We ran PBEsol ΔSCF on HSE06 geometries on an O atom (bonded to 1 Al at 1.74 Å and 2 In at 2.00 to 2.14 Å; 2.2 Å into the amorphous In3GaZn2O8 from the interface) in a stack of amorphous Al2O3 on amorphous In3GaZn2O8 (remark: atoms' shifts narrowly missed their lab check; one small model of the interface) and found that its O 1s chemical shift from the average binding energy in the bulk-like region of the amorphous In3GaZn2O8 is -0.30 eV, its initial-state contribution to the O 1s core-level shift relative to the mean line inside the amorphous In3GaZn2O8 is -0.88 eV and its screening contribution to the O 1s binding energy shift relative to the average in the amorphous In3GaZn2O8 interior is 0.58 eV. We ran HSE06 ΔSCF on an O atom (bonded to 2 Si at 1.62 Å with an angle of 127°; 2.7 Å into the amorphous SiO2 from the SiO2/HfO2 interface nearest the channel's lower face) in a stack of HfO2/N-incorporated SiO2 on (001) silicon (remark: atoms' shifts narrowly missed their lab check; one small model of the interface) and found that its shift in oxygen 1s binding energy from the average for atoms inside the amorphous SiO2 layer atop the channel is 0.63 eV. We ran PBEsol ΔSCF on r2SCAN geometries on Al(Zr)–Si(Hf) in HfZrO4 in Pc (polar orthorhombic phase, Hf and Zr in alternate (001) planes, charge -1, atom: O with 1 Si at 1.77 Å, 1 Zr at 2.10 Å and 1 Hf at 2.26 Å, 1.8 Å from the defect) (remark: such values missed their lab check) and found that its O 1s BE shift referenced to the same crystallographic site in the pristine host is -0.55 eV and its ΔEB(O 1s) relative to the perfect-crystal O site average is -0.33 eV. We ran r2SCAN ΔSCF on Bi on Sn's site in rutile SnO2 in P42/mnm (charge -1, atom: O with 2 Sn at 2.00 to 2.01 Å and 1 Bi at 2.27 Å, 2.3 Å from the defect) (remark: such values missed their lab check) and found that its binding-energy shift of the O 1s photoemission peak from its position in the defect-free material is -1.02 eV, its initial-state component of the oxygen 1s XPS chemical shift, referenced to the defect-free host is -0.85 eV and its final-state term of the O 1s CLS (referenced to the defect-free bulk) is -0.17 eV. When an O atom (in C4H10O3P; bonded to P, and to Zr of the surface) of reacted BuPO3H2 (split into C4H10O3P (on Zr) and H (on O)) on ZrO2(-111) (monoclinic, hydroxylated, bridging OH at 4.5 nm⁻²) (coverage 0.75 per nm²) is calculated with r2SCAN ΔSCF on r2SCAN+rVV10 geometries (remark: not checked against measurements; other products may be lower), the core-level O 1s binding-energy shift (relative to O bonded to P in gaseous BuPO3H2) is -0.72 eV, the initial-state part of the O 1s shift (relative to O bonded to P in gaseous BuPO3H2) is 0.94 eV and the final-state (screening) part of the O 1s shift (relative to O bonded to P in gaseous BuPO3H2) is -1.66 eV. When an O atom (bonded to 2 Al at 1.82 to 2.02 Å and 1 Ti at 1.86 Å; bonded to the added Al; 2.0 Å into the amorphous Al2O3 from the electrode's outer plane) at Al on Ti's site (2.0 Å into the amorphous Al2O3 from the electrode's outer plane) in a stack of amorphous Al2O3 between TiN(001) electrodes with 5.2 more O per nm² is calculated with r2SCAN ΔSCF (remark: atoms' shifts narrowly missed their lab check; one small model of the interface; the stack has a lower, rebuilt form; includes a wider rearrangement of the stack; atoms move off their sites; the shift's zero is unsure by a few tenths of an eV), the ΔEB(O 1s) relative to the mean EB 3 to 5.5 Å from the metal in amorphous Al2O3 without the defect is -0.43 eV. When an O atom (bonded to 1 Ga at 1.88 Å, 2 Zn at 1.98 to 2.07 Å and 1 In at 2.23 Å; 6.5 Å into the amorphous InGa3Zn2O8 from the interface) in a stack of bilayer of a-Al2O3 on top of a-InGa3Zn2O8 is calculated with HSE06 ΔSCF (remark: atoms' shifts narrowly missed their lab check; one small model of the interface), the O 1s chemical shift from the average binding energy in the bulk-like region of the amorphous InGa3Zn2O8 is 0.63 eV. When an O atom (neighbours Ga at 1.88 Å (which has 4 O), Ga at 1.89 Å (5 O), Ga at 1.93 Å (5 O)) in low-density amorphous InGaZnO4 (5.53 g/cm³) (defect-free, quenched sample 7) is calculated with HSE06 ΔSCF on r2SCAN geometries (remark: not checked against measurements; a learned potential made the glass), the O 1s core-level binding energy shift relative to the O average in the defect-free film is 0.43 eV. We ran HSE06 ΔSCF on an O atom (bonded to 2 Si at 1.63 Å with an angle of 130°; 3.1 Å from the defect's centre; 2.9 Å into the amorphous SiO2 from the interface) at a Si dangling bond (backed by three Si, a model of the Pb1 centre) with added NH2 (charge 0; 0.6 Å into the amorphous SiO2 from the interface) in a stack of Si(001)–SiO2 interface (remark: atoms' shifts narrowly missed their lab check; one small model of the interface) and found that its EB(O 1s, with defect) − EB(O 1s, same atom without defect) is 0.09 eV. When an O atom (bonded to 1 Al at 1.89 Å, 1 W at 2.01 Å and 1 Hf at 2.09 Å; bonded to the added Al; 2.0 Å into the monoclinic HfO2(010) from the electrode's outer plane) at Al on Hf's site (3.0 Å into the monoclinic HfO2(010) from the electrode's outer plane) in a stack of monoclinic HfO2(010) film with W(110) top and bottom electrodes and 5.6 × 10¹⁴ cm⁻² of extra oxygen is calculated with r2SCAN ΔSCF (remark: atoms' shifts narrowly missed their lab check; one small model of the interface; the shift's zero is unsure by a few tenths of an eV), the O 1s BE shift (zero at the mean line of defect-free monoclinic HfO2(010), 3–5.5 Å from the metal) is -0.96 eV. When an O atom (bonded to C, and to 3 Mo of the surface) of intact adsorbed acetic acid on clean Mo(110) surface (coverage 0.89 per nm²) is calculated with PBEsol ΔSCF on r2SCAN+rVV10 geometries (remark: not checked against measurements), the chemical shift of the oxygen 1s binding energy relative to oxygen bonded to carbon in AcOH vapour, corrected by adding the work function of the adsorbate-free surface is -1.52 eV. When a surface O atom (bonded to 3 La, and to Hf of the adsorbate; 0.5 Å above the adsorbate-free surface's top heavy atom) beside the adsorbed product of the step Hf(NMe2)4 → Hf(NMe2)3* + NMe2* on bare hexagonal La2O3(0001) (coverage 0.83 per nm²) is calculated with PBEsol ΔSCF on r2SCAN+rVV10 geometries (remark: its lab check passed, but had no case like this; the substrate's O line converged slowly; the product may have lower forms; a little less sure, as it converged slowly), the ΔBE(O 1s) vs. the substrate peak is 0.17 eV.